DFT results

Compound  Symmetry  System  Functional  Remark  Surface energy σ [J/m²]
Sr2Pb3O8  C2/m  (111) surface  r²SCAN  -  0.8
MgPd5Te  #123  (112) surface plane  r²SCAN  -  1.1
Mg3VO4  #13  (121) surface plane  r2SCAN+U  -  1.2
cryolite-type sodium hexafluorogallate  -  (011) surface plane  r²SCAN  -  0.5
Cs2Te3  Cmc21  (001) surface  r2SCAN+rVV10  -  0.2
PtSi3P2  #1  (-111) surface plane  r²SCAN  may be polar  1.4
NiTeO4  P21/c  (11-1) surface  r²SCAN  -  1.0
Ti2TaSn  #63  (130) surface plane  r²SCAN  -  2.0